MnCrSi2O6 (space group C2/c) was studied in r2SCAN+U+rVV10, where its formation energy equals -2.62 eV atom⁻¹.
Within RPBE against the same mixture, Li2BaCl4 (space group I-42m) (compare: mixture) is found to have a RPBE formation energy with respect to the mixture of competing phases of 102 meV/atom.